DFT results

Ir2Se3 (R-3m) by LDA (remark: doubtful: it includes the strain energy of another functional's geometry) → E_f 0.06 eV per atom